First-principles data

Within HISS, monoclinic Rb4IrS4 (space group C2/m, No. 12) (remark: not the ground state) is found to have a total magnetic moment per atom of 0.33 μ_B/atom.